Computed values

antiperovskite SnCa3O in Pm-3m | r2SCAN+rVV10 | density ρ 3.83 g cm⁻³ | formation energy ΔEcp relative to the most competing phases -67 meV/atom | E_coh per atom 4.44 eV/atom
tungsten disulfide in P-6m2 | r2SCAN+D4 | heat of formation -0.90 eV/atom [experimental value: WS2 (C7, P63/mmc): formation enthalpy -259.4 kJ/mol (298.15 K)]